[vdW-DF2] H2S adsorbed on the clean Re(0001) surface, molecular adsorbate, areal density 0.95 nm⁻² (remark: at best metastable, as a reacted form is lower in r2SCAN+rVV10): length of the shortest adsorbate-to-surface S-Re bond = 2.57 angstrom